Calculated properties

## Al1 N1, defect pair of an O-on-N substitution and a Zr-on-Al substitution, charge -1, Cs symmetry, atom: the defect's O, with 3 Al and 1 Zr as neighbours
HSE06 at r²SCAN's lattice results
Einstein wavenumber ν̃_E in the stiffest direction with the remaining atoms held fixed: 710 cm^-1

## β-Si₃N₄(0001) functionalized with NH₂ at 6.0/nm² and NH at 6.0/nm², band of the twist of NH2 bonded to Hf and Si (mixed with the wag of NH2 bonded to Hf and Si; the higher in wavenumber of 2 such; one mode per cell) at the reacting site before the step N-H* + N-Hf(NH2)3* → (N)2Hf(NH2)2* + NH3 (earlier: HfCl4 binds at N-H and loses Cl as HCl, then NH3 replaces the grafted group's Cl with NH2, releasing HCl (three times)), 1.5 nm² cell
r²SCAN+rVV10 results
proportion of the band due to the named motion: 46 %

## bare Rh(111), C atom (in C2H6N; bonded to 3 H and N; one of 2 alike) of the adsorbed product of the step SiMe3* → SiMe2* + Me* (earlier: SiMe3(NMe2) dissociates at its bond to NMe2), coverage 1.01 per nm²
RPBE ΔSCF on r²SCAN+rVV10 geometries results
remark: not checked against measurements; the product may have lower forms
core-level C 1s binding-energy shift (relative to C bonded to 3 H and N in gaseous SiMe3(NMe2), after adding the adsorbate-free surface's work function): -1.08 eV

## alpha-As₂Se₃, Bi-on-Se substitution, on the 4e site with 2 As neighbours at a mean 2.45 Å
r²SCAN+rVV10 with HSE06 band edges results
remark: a charge may not be stable; this method missed its lab check
most positive stable charge: 3 e

## Ir1 O2 in P4₂/mnm, Sb-on-Ir substitution, rich limits set by the pure elements or spontaneous vacancies, ignoring other compounds
r2SCAN results
remark: not checked against measurements
dissolution energy of Sb from bulk Sb (Ir-rich): -1.35 eV
dissolution energy of Sb from bulk Sb (O-rich): -4.21 eV

## SiC in P63mc, O on C's site at the Si core of the basal 90° Shockley partial, 4H polytype, Burgers vector 1/3⟨1-100⟩, line along ⟨11-20⟩, glide plane (0001), core structure: glide set, with the single-period reconstruction, one defect per 12.3 Å of line
r2SCAN results
distance between O and its closest neighboring atom at the core, charge +1: 1.77 Å
Löwdin charge on O at the dislocation core in charge state +1: -0.72 e
m_Hirshfeld(O) at the dislocation core, q = +1: 0.03 Bohr magnetons
core-centre distance of the minimum-energy site, charge +1: 2.1 Å
Voronoi excess volume, before segregation, of its most favourable core site at charge +1: 0.5 %

## near-interface N dangling bond with two N-Si back bonds in a nitrided-SiO₂/Si(110) stack, 0.3 Å into the amorphous SiO2 from interface 2, total charge 0, reaction: N-H + H′2 → N-H′ + HH′
HISS + transition-state theory with a kT/h prefactor results
remark: one path at one site in one model; the same calculation in HSE06 missed its lab check
base-10 logarithm of the zero-point-corrected forward rate in s⁻¹ at 125 °C: -29.0
base-10 logarithm of the zero-point-corrected forward rate in s⁻¹ at 400 °C: -11.6
base-10 logarithm of the reverse rate constant (s⁻¹) including zero-point energy at 125 °C: -29.0
base-10 logarithm of the reverse rate constant (s⁻¹) including zero-point energy at 400 °C: -11.6

## bromine at the coincidence-lattice interface of copper (111) with the (0001) face of β-phase Si₃N₄, most stable site, one solute atom per 0.50 nm², matched at 9:1 surface cells, rotated by 0°, Si3N4 strained by -0.3% and -0.3%
r2SCAN results
remark: an idealized interface, with no sites tried inside the Si3N4
nearest Cu neighbor distance of the Br solute: 2.41 Å
nearest N neighbor distance of the Br solute: 3.08 Å
Bader partial charge of the Br impurity atom: -0.45 e
bromine solute atomic volume from Voronoi analysis: 15.6 Å^3